{"formula": "Si–O bond-breaking reaction of the SiO2 model cluster Si(OH)F2-OSiH3 with HF and HCl in water", "case": "3 further explicit waters, etchant at 1 mol/L, its parts already together, associative path", "xc": "PBE0-D3(BJ)/SMD//B3LYP-D4", "remark": "this method missed its lab check", "Gibbs energy of activation at 25 °C taken as the largest increase from the reactants or any preceding minimum [kJ/mol]": 51.3, "log10 of the Eyring rate constant per bond (s⁻¹) at 25 °C and 1 M preassociated etchant": 3.8}
{"formula": "PtCl(CO)2(g) dissociating to PtCl(CO)(g) and CO(g)", "xc": "CCSD(T)//ωB97X-D3(BJ)", "remark": "not checked against measurements", "dissociation energy at 0 K [eV]": 0.96}
{"formula": "Si(111):H (1 H per topmost Si)", "case": "ordered monolayer of the alkyne C10H18 (Si-H* + R-C≡CH → Si-CH=CHR*, R = octyl), 3.91 molecules per nm², 2 per cell", "xc": "optB88-vdW on rev-vdW-DF2 geometries", "remark": "not checked against measurements", "reaction energy per molecule relative to the uncoated surface and gas-phase molecules (negative = favorable) [eV]": -2.91}
{"formula": "H adsorbed on clean InP(110), coverage 5.4 nm⁻²", "case": "removal of one surface atom as InH3(g), 1.47 nm² cell", "xc": "HSE06//r²SCAN+rVV10", "remark": "not checked against measurements; an upper bound", "minimum removal energy over the sites sampled, any ligands coming from the surface [eV]": 3.89}
{"formula": "amorphous In-Ga-Zn oxide (In:Ga:Zn = 2:2:1)", "case": "O atom (bonded to 1 In, 2 Ga and 1 Zn at 1.87 to 2.39 Å), defect-free, quenched sample 6", "xc": "r²SCAN with semicore states", "remark": "such values missed their lab check; a learned potential made the glass", "NQCC C_Q for ¹⁷O [MHz]": 3.77}
{"formula": "Hf0.5Zr0.5O2 in the tetragonal P42/nmc phase with 25% germanium substitution on the cation sublattice", "case": "stress-free, one quasi-random Hf12Zr12Ge8O64 cell", "xc": "DFT (r2SCAN)", "remark": "the same calculation in r2SCAN+rVV10 missed its lab check; the monoclinic phase is strongly distorted; the tetragonal cell is distorted, and is tetragonal only on average", "E − E_mono [meV per formula unit]": 1.1}
{"formula": "Tl-doped SiGe (F-43m, 7.3×10²⁰ cm⁻³, 3.12% of Ge sites substituted)", "case": "ordered alloy, periodic array of neutral dopants, at the undoped r2SCAN lattice, no spin-orbit coupling", "xc": "HSE06 on r²SCAN geometries", "remark": "not checked against measurements", "E_VBM − E_F [eV]": 0.272, "CBM position above E_F [eV]": 1.204}
{"formula": "decomposition of surface-bound AlH3Cl to surface-bound AlH2Cl and hydrogen adatom on Mo(110)", "xc": "r²SCAN+rVV10//rev-vdW-DF2", "remark": "this method puts whole depositions too far uphill; a bond is so stretched that an adsorbate may be little more than its pieces", "energy of reaction with all species adsorbed separately [eV]": -0.57}